Simulation summary

We ran HISS on an In-site vacancy neighboring a H interstitial defect in InGaZnO4 (No. 10) (with an ordered cation distribution, In sublattice site surrounded by 6 O at 2.19 Å on average, net spin moment 2 μB when the charge is +2 and 1 μB when it is +1) (remark: the same atoms are lower as another defect; such values missed their lab check) and found that its relaxation energy (charge +1, from the geometry of charge +2) is 2.21 eV.
When a vanadium atom occupying an Al lattice site in wurtzite AlN (No. 186) (M_tot = 0 μ_B at q = +2, M_tot = 1 μ_B at q = +1) is calculated with HSE06 (remark: such values missed their lab check), the relaxation energy (charge +2, from the geometry of charge +1) is 0.78 eV, the Huang Rhys factor (charge +2, from the geometry of charge +1) is 8.7, the effective phonon energy (charge +2, along the +2/+1 configuration coordinate) is 83 meV, the relaxation energy (charge +1, from the geometry of charge +2) is 0.80 eV, the Huang Rhys factor (charge +1, from the geometry of charge +2) is 9.2 and the effective phonon energy (charge +1, along the +2/+1 configuration coordinate) is 81 meV.
When a F atom occupying an O lattice site neighboring a Hf atom occupying a Si lattice site in α-quartz SiO2 (spin magnetic moments of 1 and 0 μB in charge states 0 and -1, respectively, metastable in charge state 0) is calculated with HSE06 (remark: one charge is never the lowest (negative U); it has rearranged away from the named sites; such values missed their lab check), the relaxation energy (charge 0, from the geometry of charge -1) is 1.92 eV and the relaxation energy (charge -1, from the geometry of charge 0) is 3.09 eV.
When B on a lattice site neighboring a Si interstitial in diamond cubic Si (No. 227) (M_tot = 0 μ_B at q = +1, M_tot = 1 μ_B at q = 0) is calculated with DD-r2SCAN (remark: one charge is never the lowest (negative U); such values missed their lab check), the relaxation energy (charge +1, from the geometry of charge 0) is 0.69 eV, the Huang Rhys factor (charge +1, from the geometry of charge 0) is 24, the effective phonon energy (charge +1, along the +1/0 configuration coordinate) is 29 meV, the effective phonon energy (charge 0, along the +1/0 configuration coordinate) is 22 meV and the emission width at 0 K (hole capture at charge 0) is 0.16 eV.
We ran DD-r2SCAN on a Cu interstitial defect in sapphire (Al2O3) (M_tot = 0 μ_B at q = +1, M_tot = 1 μ_B at q = 0) (remark: one charge is never the lowest (negative U); such values missed their lab check) and found that its relaxation energy (charge +1, from the geometry of charge 0) is 2.17 eV, its Huang Rhys factor (charge +1, from the geometry of charge 0) is 43, its effective phonon energy (charge +1, along the +1/0 configuration coordinate) is 45 meV, its effective phonon energy (charge 0, along the +1/0 configuration coordinate) is 46 meV and its emission width at 0 K (hole capture at charge 0) is 0.77 eV.
When a Sc atom occupying a Hf lattice site neighboring an O-site vacancy in monoclinic HfO2 (on O bonded to 3 Hf at 2.08 Å on average, magnetization 1 μB per cell at charge +2 and 0 μB per cell at charge +1) is calculated with HSE06 (remark: from an extrapolated curve; such values missed their lab check), the relaxation energy (charge +2, from the geometry of charge +1) is 1.16 eV and the Huang Rhys factor (charge +2, from the geometry of charge +1) is 35.
When a Mg atom occupying a Si lattice site neighboring a Si-site vacancy in 4H-SiC (first defect on the hexagonal (h) and second on the cubic (k) Si site, net magnetic moment 2 μB when the charge is -2 and 3 μB when it is -3) is calculated with HISS (remark: the same atoms are lower as another defect; the spin is unsure; may be a broken-symmetry spin state; the pair isn't bound at some charges; such values missed their lab check), the relaxation energy (charge -2, from the geometry of charge -3) is 0.30 eV, the Huang Rhys factor (charge -2, from the geometry of charge -3) is 4.5, the effective phonon energy (charge -2, along the -2/-3 configuration coordinate) is 57 meV, the relaxation energy (charge -3, from the geometry of charge -2) is 0.28 eV, the Huang Rhys factor (charge -3, from the geometry of charge -2) is 4.2 and the effective phonon energy (charge -3, along the -2/-3 configuration coordinate) is 54 meV.
When an Y atom occupying a Zr lattice site in monoclinic ZrO2 (No. 14) (M_tot = 1 μ_B at q = 0, M_tot = 0 μ_B at q = -1) is calculated with DD-r2SCAN (remark: the same atoms are lower as another defect; from an extrapolated curve; such values missed their lab check), the relaxation energy (charge 0, from the geometry of charge -1) is 1.20 eV and the Huang Rhys factor (charge 0, from the geometry of charge -1) is 32.
When a monovacancy neighboring a monovacancy in C (No. 227) (M_tot = 0 μ_B at q = +2, M_tot = 1 μ_B at q = +1) is calculated with r2SCAN (remark: one charge would lose its carrier to a band; such values missed their lab check), the relaxation energy (charge +2, from the geometry of charge +1) is 0.08 eV, the Huang Rhys factor (charge +2, from the geometry of charge +1) is 1.2, the effective phonon energy (charge +2, along the +2/+1 configuration coordinate) is 70 meV, the relaxation energy (charge +1, from the geometry of charge +2) is 0.09 eV, the Huang Rhys factor (charge +1, from the geometry of charge +2) is 1.2 and the effective phonon energy (charge +1, along the +2/+1 configuration coordinate) is 71 meV.